When a (110)-oriented tetragonal TiNi2Cu surface (P4/mmm) (film thickness 10.7 Å) is calculated with EAM (force field), the surface energy per unit area is 1.61 J/m².

When the (110) surface of MgAgCuIn (F-43m) (9.2 Å film) is calculated with PBEsol (remark: doubtful: the cells may differ in a second way, such as a distortion that only some of them made, so their differences needn't come from the stated change), the electron work function is 4.19 eV.

We ran HSE06 on tetragonal Rh2PtIn (I4/mmm) and found that its electronic density of states near the Fermi level (within about 0.4 eV) is 0.798 states/eV per atom.

When the (010) surface of DyNbO4 (C2/c) (5.5 Å film) is calculated with r2SCAN, the surface energy per unit area is 1.32 J/m².